hexagonal Re1 S1 Se1 (P63mc)
functional: PET-MAD-S 1.6 (machine-learned potential)
remark: doubtful: it includes the strain energy of another functional's geometry
formation energy: -0.20 eV/atom

Sn2GeSi5 (Pm)
functional: LDA
polycrystalline shear modulus in the Voigt-Reuss-Hill approximation: 40.53 GPa
Young's modulus (Voigt–Reuss–Hill average): 102.6 GPa
ν (Hill average): 0.266
Vickers hardness predicted by an empirical model: 6.120 GPa
longitudinal sound speed in the polycrystalline material: 5.618 km s⁻¹
polycrystalline transverse sound velocity: 3.171 km s⁻¹